monoclinic Zr2ON2 (C2/m)
functional: DFT (r2SCAN)
net magnetization: 0.00 Bohr magnetons per atom

Ga27SiAs26 (F-43m)
functional: DFT (r2SCAN)
net magnetization: 0.00 Bohr magnetons per atom

AlB2-type tantalum diboride (P6/mmm)
functional: r2SCAN+rVV10
net magnetization: 0.00 Bohr magnetons per atom

cubic MnCa15S16 (Im-3m)
functional: DFT (r2SCAN)
remark: the magnetic order is undecided
net magnetization: 0.16 Bohr magnetons per atom

cubic Ga27As26Te (F-43m)
functional: DFT (r2SCAN)
net magnetization: 0.00 Bohr magnetons per atom

CaCo2Si2 (I4/mmm)
functional: r2SCAN+rVV10
net magnetization: 0.00 Bohr magnetons per atom

trigonal GaYBr (P-3m1)
functional: r2SCAN+rVV10
net magnetization: 0.00 Bohr magnetons per atom

B2 AuSc
functional: DFT (r2SCAN)
net magnetization: 0.00 Bohr magnetons per atom

orthorhombic Sn2RhLa (Cmcm)
functional: r2SCAN+rVV10
net magnetization: 0.00 Bohr magnetons per atom

rhombohedral AgBa2O2Br (R-3m)
functional: r2SCAN+rVV10
net magnetization: 0.00 Bohr magnetons per atom

tetragonal dimolybdenum boride (I4/mcm)
functional: r2SCAN+rVV10
net magnetization: 0.00 Bohr magnetons per atom

hexagonal osmium diboride
functional: r2SCAN+rVV10
net magnetization: 0.00 Bohr magnetons per atom

cubic InRhLi2 (F-43m)
functional: r2SCAN+rVV10
net magnetization: 0.00 Bohr magnetons per atom

trigonal Ga15SbN16 (P3m1)
functional: r2SCANh
net magnetization: 0.00 Bohr magnetons per atom

trigonal LaGeBr (P-3m1)
functional: r2SCAN+rVV10
net magnetization: 0.00 Bohr magnetons per atom

rock-salt calcium monosulfide (Fm-3m)
functional: DFT (r2SCAN)
net magnetization: 0.00 Bohr magnetons per atom

tetragonal Co2CaGe2 (I4/mmm)
functional: r2SCAN+rVV10
net magnetization: 0.00 Bohr magnetons per atom

cubic AuCu26 (Fm-3m)
functional: DFT (r2SCAN)
net magnetization: 0.00 Bohr magnetons per atom

cubic Ca15BaS16 (Im-3m)
functional: DFT (r2SCAN)
net magnetization: 0.00 Bohr magnetons per atom

cubic Ga27As26S (F-43m)
functional: DFT (r2SCAN)
net magnetization: 0.00 Bohr magnetons per atom

ZrCu2Zn (Fm-3m)
functional: r2SCAN+rVV10
net magnetization: 0.00 Bohr magnetons per atom

FeSi31 (I-43m)
functional: DFT (r2SCAN)
net magnetization: 0.00 Bohr magnetons per atom

cubic AlSi31 (I-43m)
functional: DFT (r2SCAN)
net magnetization: 0.00 Bohr magnetons per atom

trigonal AlBaGeH (P3m1)
functional: DFT-PBEsol
net magnetization: 0.00 Bohr magnetons per atom